First-principles data

## bare (100) face of TiN, inhibitor layer of trimethoxy(phenyl)silane (bound by SiPh(OMe)3 → SiC8H11O2* + CH3O*), lateral cell area: 1.78 nm²
optB88-vdW//r2SCAN+rVV10 results
remark: r2SCAN+rVV10 missed its lab check on layers' densities and losses; the full layer's count is a toss-up
reaction energy per added molecule from 0.6 to 1.1 per nm²: -2.13 eV
reaction energy per added molecule from 1.1 to 1.7 per nm²: -1.75 eV